DFT results

Cu<sub>2</sub>MnPt (No. 123), neutral Mn<sub>Pt</sub> defect, 32-atom simulation cell by PBEsol+DMFT -> largest long-lived d-shell local moment in the paramagnetic state 3.823 μ_B, largest instantaneous d-shell magnetic moment 3.927 μ_B
ZrInSeS (R3m), (11-20) surface, 7.2 Å film by SCAN+rVV10 -> vacuum work function 4.17 eV
CoPdSi<sub>4</sub> (No. 166), (11-20) surface, film 5.8 angstroms in thickness by GGA-PBEsol (remark: doubtful: the cell's symmetry or starting geometry may have kept it from a lower structure) -> electronic density of states near the Fermi level (within about 0.2 eV) 0.528 states/eV per atom
tetragonal O<sub>3</sub>SrTi (No. 140), Mg<sub>Sr</sub> defect, 1 of 8 replaced by r2SCAN+rVV10 -> energy of substitution 3.17 eV
AlNi<sub>2</sub>Ti (No. 225), (110) surface, film 4.1 angstroms in thickness by r2SCAN+rVV10 (remark: doubtful: it includes the strain energy of another functional's geometry) -> specific surface energy 2.23 J m⁻²
Al<sub>2</sub>GaN<sub>3</sub> (No. 12), (100) surface, film 6.2 angstroms in thickness by GGA-PBEsol -> ionization energy 4.75 eV
Al<sub>6</sub>Pd<sub>5</sub> (No. 12), (010) surface, film 12.6 angstroms in thickness by r²SCAN -> electronic density of states near the Fermi level (within about 0.2 eV) 0.322 states/eV per atom
Cu<sub>2</sub>Pd<sub>3</sub>V (No. 123) by HSE (remark: doubtful: it includes the strain energy of another functional's geometry) -> heat of formation -0.22 eV per atom
Mg<sub>5</sub>O<sub>6</sub>V (No. 12), (010) surface, film 4.5 angstroms in thickness by LDA+U -> total magnetic moment per atom 0.18 μB per atom
RhZnSn (F-43m), (110) surface, 6.4 Å film by HSE -> vacuum work function 4.39 eV
KIrF6 (R-3m), (11-20) surface, 11.4 Å film by r2SCAN+rVV10 -> specific surface energy 0.20 J m⁻²
CNZr<sub>4</sub> (No. 109), (110) surface, film 10.8 angstroms in thickness by GGA-PBEsol -> specific surface energy 2.54 J m⁻²